Computed values

TiNBr on GaS; r²SCAN+rVV10 with HSE06 band edges (remark: this method failed a lab check: barrier for holes); hole barrier from the lower sheet into the upper 0.132 eV
P63/mmc Ti2AlN(0001) on Fd-3m Ge(111); r²SCAN+rVV10 with HSE06 band edges (remark: this method failed a lab check: a barrier's change between two metals on one substrate); electron barrier 0.732 eV; hole barrier -0.0611 eV
sillenite Bi12SiO20 (100) with a cubic CaO (100) overlayer; r²SCAN+rVV10; work of separation 0.787 J/m²; shortest distance across 2.26 Å; interface dipole -1.54 eV
In0.125Ga0.875Sb/AlAs0.125Sb0.875 on GaSb(001); HSE06 + spin-orbit coupling; electron barrier from the first layer into the second 0.506 eV; hole barrier from the first layer into the second 0.550 eV; calculated first layer's gap 0.453 eV; calculated second layer's gap 1.51 eV
monoclinic ScNbO4 (010)/cubic CdTe (110) stack; r²SCAN+rVV10 with HSE06 band edges; valence offset (film less substrate) -2.53 eV; conduction offset (film less substrate) 1.32 eV
Pnma IrGe(011) on F-43m TaRuSb(110); r²SCAN+rVV10; shortest distance across 2.46 Å; interface dipole 0.791 eV
TiSi2/AlP (001) metal-semiconductor junction; r²SCAN with HSE06 band edges (remark: this method failed a lab check: a barrier's change between two contacts on one III–V crystal; this method failed a lab check: a barrier's change between two nitrides or other such compounds on Si or Ge); electron barrier 0.628 eV; hole barrier 1.63 eV
Sn3AlHf5 in P6_3/mcm; r²SCAN; magnetic moment 0.0 μB/atom
Fm-3m HfN(100) on Pbcn W2C(111); r²SCAN+rVV10; work of separation 3.64 J/m²; shortest distance across 2.10 Å; contact potential -2.23 eV
cubic SrS (100) with a rhombohedral Ni3C (01-12) overlayer; r²SCAN+rVV10; shortest distance across 2.26 Å; interface dipole 1.96 eV
cubic TaIr3 (110) with a L12 HfIr3 (110) overlayer, coincidence cell 2; r²SCAN+rVV10; work of separation 7.76 J/m²; shortest distance across 2.69 Å; contact potential 0.698 eV
cubic KMgF3 (100)/1:2 ordered perovskite Ba3MgNb2O9 (01-11) stack; r²SCAN+rVV10 with HSE06 band edges; valence offset (film less substrate) -3.47 eV; conduction offset (film less substrate) 2.07 eV
Im-3m Ta(110) on P63mc AlN(10-10); r²SCAN+rVV10 with HSE06 band edges (remark: this method failed a lab check: a barrier's change between two metals on one substrate); electron barrier 2.56 eV; hole barrier 3.08 eV
trigonal HfS2 (0001)/cubic HfO2 (111) stack; r²SCAN+rVV10 with HSE06 band edges; valence offset (film less substrate) 0.542 eV; conduction offset (film less substrate) -3.04 eV
Fd-3m TiW(110) [bcc (110)] on P42/nmc ZrO2(100); r²SCAN+rVV10 with HSE06 band edges (remark: this method failed a lab check: a barrier's change between two metals on one substrate); electron barrier 0.989 eV; hole barrier 4.70 eV
Pm-3m SrTiO3(110) on Pnma CaSnO3(001), fit 3; r²SCAN+rVV10 with HSE06 band edges; valence offset (film less substrate) 0.443 eV; conduction offset (film less substrate) -0.429 eV
tetragonal SnO2 (100) with an orthorhombic Ta3N5 (001) overlayer; r²SCAN+rVV10; work of separation 1.03 J/m²; shortest distance across 2.08 Å; interface dipole -0.931 eV
P6/mmm YCu5(10-10) on P63mc AlN(10-10), fit 2; r²SCAN+rVV10 with HSE06 band edges (remark: this method failed a lab check: a barrier's change between two metals on one substrate); electron barrier 2.64 eV; hole barrier 3.01 eV
cubic BeSe (111)A with a trigonal SnS2 (0001) overlayer; r²SCAN+rVV10; work of separation 0.421 J/m²; shortest distance across 2.28 Å; interface dipole -0.0911 eV
rhombohedral InF3 (01-12) with a C15 NdPt2 (110) overlayer; r²SCAN+rVV10; shortest distance across 2.24 Å; interface dipole -1.20 eV
trigonal TiSe2 (0001) on a scheelite-type ZrGeO4 (112) substrate; r²SCAN+rVV10 with HSE06 band edges (remark: this method failed a lab check: a barrier's change between two metals on one substrate); electron barrier 2.49 eV; hole barrier 3.33 eV
tetragonal Ba2ZrO4 (001) with a rock-salt MgO (100) overlayer; r²SCAN+rVV10; work of separation 0.810 J/m²; shortest distance across 2.15 Å; interface dipole 1.67 eV
Ga8As7N in F-43m; r²SCAN+rVV10; work of adhesion to MgO(001) by r2SCAN+rVV10 0.30 J/m²
ZrS2/Mo0.5W0.5Se2 van der Waals heterostructure; r²SCAN+rVV10; binding energy 15.7 meV/Å²; spacing 3.41 Å; interface dipole 0.114 eV
rock-salt LiF (100)/orthorhombic RbO (011) stack, coincidence cell 2; r²SCAN+rVV10 with HSE06 band edges; valence offset (film less substrate) -6.56 eV; conduction offset (film less substrate) 1.79 eV
cubic CeO2 (111)/trigonal Nd2O2Se (0001) stack; r²SCAN+rVV10 with HSE06 band edges (remark: 4f levels left out); valence offset (film less substrate) -1.49 eV; conduction offset (film less substrate) -0.990 eV
tetragonal ZnP2 (001) with a cubic SrO (100) overlayer; r²SCAN+rVV10; work of separation 0.793 J/m²; shortest distance across 2.04 Å; interface dipole -2.49 eV
P4/nmm BiOCl(001) on Fm-3m BaTe(100); r²SCAN+rVV10 with HSE06 band edges; valence offset (film less substrate) -3.58 eV; conduction offset (film less substrate) -2.26 eV
hexagonal La (0001) with a hexagonal Ti (0001) overlayer; r²SCAN+rVV10; work of separation 2.72 J/m²; shortest distance across 2.97 Å; contact potential 1.43 eV
tetragonal Ca4As2O (001)/zinc-blende AlSb (110) stack; r²SCAN+rVV10 with HSE06 band edges; valence offset (film less substrate) -0.328 eV; conduction offset (film less substrate) -0.0226 eV
cubic TiRu (110) with a cubic TaC (100) overlayer, coincidence cell 2; r²SCAN+rVV10; work of separation 3.51 J/m²; shortest distance across 2.24 Å; contact potential -1.04 eV
zinc-blende ZnTe (111)A with a fcc Au (111) overlayer, coincidence cell 4; r²SCAN+rVV10 (remark: this method failed a lab check: work of separation); work of separation 0.888 J/m²